Computed values

1. MgO in the rock-salt structure, R3̄m phase, (111) film, biaxial strain of +2%, a ≤ b ≤ c in pseudocubic notation: PBEsol on r2SCAN+rVV10 geometries (remark: not checked against measurements) mean Born effective charge Z*aa of Mg 1.98 e, mean Mg BEC along b 1.98 e, site-averaged BEC of Mg along c 1.98 e, mean Born effective charge Z*aa of O -1.98 e, mean O BEC along b -1.98 e, site-averaged BEC of O along c -1.98 e